DFT results

[GGA-PBEsol] Ca₂PF (Pmmn, No. 59), (100) face, 9.6 Å thick film: γ_surf = 1.2 J/m2
[HSE] AuIn8Bi2, (100) film, about 8 Å thick (on the ordered crystal's own axes), with Ag for the outermost In: calculated band gap Eg = 0.0 eV
[r²SCAN] Cu₂InSb (Pmc2₁, No. 26) (remark: doubtful: it relaxed to a cell whose proportions differ from the given one's by over 8%): formation energy = 0.1 eV atom⁻¹
[r²SCAN] SrMg₂Cu₂Sn₂ (R3̄m, No. 166), Ag(Mg), sublattice concentration 1/8: electronic density of states near the Fermi level (within about 0.4 eV) = 0.214 states/eV per atom
[rVV10] Mg₂MnCl₆ (C2/m, No. 12), 2D form, 2 layers thick: magnetic moment = 0.6 μ_B/atom
[GGA-PBEsol] HgTl₄S₂ (P1̄, No. 2) (remark: doubtful: it relaxed to a cell whose proportions differ from the given one's by over 8%): B0 = 13 GPa
[MACE-MPA-0 (machine-learned potential)] WP2 (C2/m), Bi substituting for W, 1 in 12: substitution energy E_sub = 4.7 eV
[HSE] CoAs₂O₆ (P3̄1m, No. 162), (101̄1) face, 6.1 Å thick film (remark: not the ground state): mean nearest-neighbor separation = 1.793 Å, slab thickness between the outermost nuclei = 5.113 Å, shortest interatomic contact = 1.684 Å
[r²SCAN] Mn3CuAl4 (P4/mmm), neutral Mn-on-Cu antisite, 32-atom cell, from the pure elements: energy of formation = 0.3 eV
[MVS] Ti₄C₃Sb (P6₃/mmc, No. 194), P(C) (site 1 of 2), 5.56% P doping: electronic density of states near the Fermi level (within about 0.4 eV) = 0.426 states/eV per atom
[OFR2] Sc₆Al₂N (Fm3̄m, No. 225), Pb(Al), sublattice concentration 1/8: electronic density of states near the Fermi level (within about 0.4 eV) = 0.874 states/eV per atom
[LDA] CaCu₂Zn₉ (P6/mmm, No. 191): electronic density of states near the Fermi level (within about 0.4 eV) = 0.265 states/eV per atom